We ran r2SCAN meta-GGA on an H atom (of a hydroxyl; nearest O at 0.981 and 1.85 Å; its O has Zn at 1.99 Å (which has 4 O), Ga at 2.10 Å (5 O)) at interstitial H (charge -1; as a hydroxyl; nearest metals Zn at 2.3 Å, Ga at 2.4 Å, Ga at 2.4 Å, In at 2.8 Å and In at 3.2 Å) in amorphous mixed oxide of indium, gallium and zinc in the atomic proportions 1:3:2 (remark: such values missed their lab check, which had only other elements; a learned potential made the glass; metals trap two of the electrons, and in HSE06 such forms are almost never as stable as charge +1; includes a lasting rearrangement of the glass) and found that its quadrupole coupling C_Q of ²H is 0.242 MHz and its field-gradient asymmetry η is 0.08.
We ran PBEsol on r2SCAN geometries on an extra La atom in phosphosilicate glass with one P to eight Si (charge +1, Fermi level at mid-gap, mean over cells' lowest sites) (remark: not checked against measurements; the glass is a bond-switching model) and found that its solution energy (against bulk La) is -2.92 eV and its solution energy (against a free La atom) is -7.66 eV.
We ran transition-state theory on HSE06-D3(BJ)//r2SCAN+rVV10 on the reaction [C6H6N]* + HfI4 → I* + [C6H6N]HfI3 at a full inhibitor layer of aniline (bound by aniline + OH* → C6H6N* + H2O; 4.2 per nm²), less one molecule per cell, on amorphous HfO2 with 6.7 OH per nm² (1.19 nm² cell, gas at 10 Pa) (remark: not checked against measurements; from a constrained structure, not a true saddle; one patch of a glass that a learned potential made; the constraint may raise the top; with estimated vibrations) and found that its Arrhenius activation energy of the reaction from the adsorbed state (250 °C) is 0.79 eV, its log10 of the rate constant of the reaction from the adsorbed state in s⁻¹ (250 °C) is 4.6 and its log10 of the reaction probability per collision (250 °C) is -3.7.
When CH3NHC adsorbed on Al/Co-terminated CoAl(110) is calculated with rev-vdW-DF2, the shortest bond from adsorbate C to surface Co is 1.85 Å, the shortest bond from adsorbate C to surface Al is 2.44 Å, the longest C-N bond length within the adsorbate is 1.46 Å, the N-H bond length within the adsorbate is 1.02 Å and the C-H bond length within the adsorbate is 1.10 Å.
When hydroxylated wurtzite ZnO(0001) (5.6 bridging OH/nm²) following adsorption of 3.7 HF/nm² (1.08 nm² cell) is calculated with r2SCAN+rVV10 (remark: a rebuilt layer, which a real surface needn't reach; from a provisional projection; the polar slab has an unscreened field), the mean ICOHP of the intact back bonds to Zn before the modification (surface O bonded to 1 H of the added atoms) is -1.42 eV and the mean ICOHP of the intact back bonds to Zn after the modification (surface O bonded to 1 H of the added atoms) is -1.72 eV.
We ran RPBE//r2SCAN+rVV10 on the removal of one surface atom as ZrCl4(g) on initially bare monoclinic ZrO2(-111), after adsorbing 3.0 HCl per nm² (1.33 nm² cell) (remark: not checked against measurements; an upper bound) and found that its removal energy (at the easiest site found, with any ligands taken from the surface) is 2.01 eV.
We ran r2SCAN with a full core hole on an O atom (neighbours Zn at 1.96 Å (which has 4 O), Zn at 1.99 Å (4 O), Zn at 2.06 Å (5 O), In at 2.12 Å (5 O)) in amorphous In-Zn-O with In:Zn = 1:3 (defect-free, quenched sample 2, 1 eV broadening, energy scale calibrated to ZnO's measured peak) (remark: such values missed their lab check; a learned potential made the glass) and found that its onset of the O K-edge absorption (where the cross-section reaches 0.25 Mb) is 531.66 eV, its centroid of the O K-edge absorption (over 528 to 548 eV) is 538.59 eV, its peak energy of the O K-edge absorption (1st of 2 peaks) is 535.2 eV and its peak energy of the O K-edge absorption (2nd of 2 peaks) is 540.3 eV.
When the gas-phase reaction AsMe2(OtBu) → AsMe2 + OtBu is calculated with a collision-limit estimate on ωB97M(2)//PBE0-D3(BJ) (remark: not checked against measurements), the log10 of an upper bound on the high-pressure rate constant in s⁻¹ (200 °C) is -15.3, the log10 of an upper bound on the high-pressure rate constant in s⁻¹ (300 °C) is -9.3 and the log10 of an upper bound on the high-pressure rate constant in s⁻¹ (400 °C) is -5.0.
We ran r2SCAN meta-GGA on a self-supporting film (orientation (100), thickness 3.1 nm) of cobalt silicide CoSi2 [Fm-3m] (23 atomic layers, both faces Si-terminated, 300 K, current along [011]) (remark: not checked against measurements) and found that its ballistic conductance per width is 31.4 G₀/nm, its ballistic conductance per cross-sectional area is 0.784 ×10¹⁵ S/m², its ratio to the bulk's ballistic conductance per area is 0.982 and its ratio to the bulk's conductivity (at the same constant relaxation time) is 0.878.
When the thermal ALD cycle IrCl3 / purge / CH3CH2OH / purge for Ir on Ir(111) (doses: 10 Pa for 2 s then 100 Pa for 10 s, with 5 s purges) is calculated with a mean-field microkinetic model on rev-vdW-DF2 (worse than guessing on published processes) (remark: this model missed its lab check; by-products leave only because the model's crowding weakens their binding; unlimited, CVD-like growth from an endless supply of gas; growth may be false, as a reactant would probably just condense), the net Ir growth per cycle (200 °C) is 0.16 atoms/nm².
We ran RPBE ΔSCF on r2SCAN+rVV10 geometries on a C atom (in CH3; bonded to 3 H, and to 3 Ru of the surface) of reacted AlMe2Cl (split into CH3Al (on Ru), CH3 (on Ru) and Cl (on Ru)) on clean (0001) surface of ruthenium (coverage 0.99 per nm²) (remark: not checked against measurements; other products may be lower) and found that its core-level C 1s binding-energy shift (relative to C bonded to 3 H and Al in gaseous AlMe2Cl, after adding the adsorbate-free surface's work function) is -0.83 eV.
When the etch step (*O)2SiF2 + H(g) → (*O)SiHF2 + *O• (H• breaking the Si-O back bond, from the Si side) on amorphous SiO2 with 4.1 F per nm² (at a site with one Si that starts bonded to F at 1.56, F at 1.58, O at 1.60 and O at 1.61 Å, whose 1.60 Å bond breaks, 1.45 nm² cell) is calculated with HSE06-D3(BJ)//r2SCAN+rVV10 with a ωB97M-V cluster correction (remark: not checked against measurements; one patch of a glass that a learned potential made; one site of one small amorphous model; the surface is metastable, as it has a lower form), the adsorption energy before reaction (negative if bound) is 0.03 eV and the reaction energy (from the separated reactants to the product) is 1.97 eV.
When the gas-phase dissociation MoMeF⁻ → MoMe + F⁻ is calculated with ωB97M-V//ωB97X-D3(BJ) (remark: not checked against measurements; a ground state's spin is unsure), the dissociation energy at 0 K is 2.82 eV.
When oxygen vacancy near the a-SiO2/a-InGaZnO4 interface (model 2) (5.3 Å into the amorphous SiO2 from interface 2, total charge 0, reaction: Si-Si + H2 → Si-H + H-Si) is calculated with RPBE (remark: one path at one site in one model; may include a change elsewhere in the stack; not checked against measurements), the energy of the initial state relative to the neutral site alone and H2 in the gas is 0.08 eV, the energy of the transition state relative to the neutral site alone and H2 in the gas is 1.65 eV and the energy of the final state relative to the neutral site alone and H2 in the gas is -1.54 eV.
We ran CCSD(T)//PBE0-D3(BJ) on the gas-phase reaction La(OMe)3 → LaH(OMe)2 + HCHO (remark: not checked against measurements; the saddle lies below the separated products; a lower saddle may have been missed) and found that its activation enthalpy at 298 K (one step) is 190.1 kJ/mol.
We ran r2SCAN+rVV10 on the reaction Ta-O + H2O → Ta-OH + H-O of one molecule with one Ta-O bond in amorphous phase of Ta2O5 (at one 1.85 Å bond picked for a low transition state, with the attacked Ta bonded to 5 O, and the leaving O to 2 Ta at an angle of 134° to the bond, in the product) (remark: a learned potential made the glass; other bonds change too; the attacked bond doesn't fully break) and found that its distance from the attacked Ta to the leaving O is 2.02 Å, its distance from the attacked Ta to the molecule's O is 2.11 Å, its distance from the molecule's O to the transferred H is 2.35 Å and its distance from the leaving O to the transferred H is 0.98 Å.
When the ring opening of SiH2(SiH2)3 (an amorphous Si cluster model) by OH⁻ in aqueous solution at the Si-Si bond of SiH2-SiH2 (3 further explicit waters, etchant at 1 mol/L, direct path with no adduct) is calculated with LC-ωPBE-D3(BJ)/SMD//B3LYP-D4 (remark: this method missed its lab check), the Gibbs energy of the reactant complex relative to the separated reactants (25 °C) is 35.6 kJ/mol, the Gibbs energy of the first transition state relative to the separated reactants (Si-O forms and Si-Si breaks, 25 °C) is 58.4 kJ/mol, the Gibbs energy of the intermediate relative to the separated reactants (with the bond broken and a new group on the center, 25 °C) is -5.9 kJ/mol, the Gibbs energy of the second transition state relative to the separated reactants (H transfer, 25 °C) is 4.1 kJ/mol and the Gibbs energy of the product complex relative to the separated reactants (25 °C) is -115.4 kJ/mol.
We ran RPBE//PBE0-D3(BJ) on the gas-phase reaction WOI2 → WOI + I (remark: not checked against measurements) and found that its reaction enthalpy at 298 K is 298.1 kJ/mol.
When the aqueous cleavage of the Sb-O bond of Sb(OH)2-OSb(OH)2 (a cluster model of the native oxide of a III-V compound of Sb) by acid hydrolysis with H3O⁺ (3 further explicit waters, etchant at 1 mol/L, associative path) is calculated with ωB97M-V/SMD//B3LYP-D4 (remark: this method missed its lab check; no saddle was found, so a constrained structure stands in for it; probably too high, as the hydronium must stay beside the bond), the electronic energy of the fourth transition state relative to the separated reactants (Sb-O breaks) is -43.2 kJ/mol.
We ran rev-vdW-DF2//r2SCAN+rVV10 on the reaction SiCl2(g) → SiCl2* (addition to dangling bonds; the Si atom bridges the two sites) at an atom of a step's edge and a top atom bonded to it (bare C and bare Si) on otherwise H-terminated 4H-SiC(0001) with bilayer steps (2.62 nm² cell) (remark: not checked against measurements) and found that its reaction energy (from the separated reactants to the product) is -1.99 eV.
We ran r2SCAN-D4//ωB97X-D3(BJ) on cleavage of the GaHCl–Cl bond in gas-phase GaHCl2 (remark: not checked against measurements) and found that its bond dissociation energy at 0 K is 4.29 eV.
When Cl adatom on Al-terminated Al3Ta(110) is calculated with rev-vdW-DF2, the zero-point energy change on adsorption is 0.02 eV, the net Bader charge on the adsorbate is -0.88 e, the work function change on adsorption (one adsorbate per 1.4 nm²) is 0.25 eV and the highest harmonic wavenumber of the adsorbate is 222 cm-1.
When MoO(CH3)Cl3* + H* → MoOCl3* + CH4* on Mo(110) is calculated with harmonic transition-state theory on RPBE//rev-vdW-DF2 (remark: only an estimate, as no saddle converged; a reactant or product has no intact minimum), the log10 of the backward rate constant in s⁻¹ (300 °C, per site at unit coverages) is -3.2.
When a 0°-aligned SnS2 bilayer with AbC-BcA stacking order (sites lettered from the bottom, anions in capitals) is calculated with rev-vdW-DF2 (remark: not checked against measurements), the interlayer shear mode of rigid layers is 16.7 cm-1 and the interlayer breathing mode of rigid layers is 31.9 cm-1.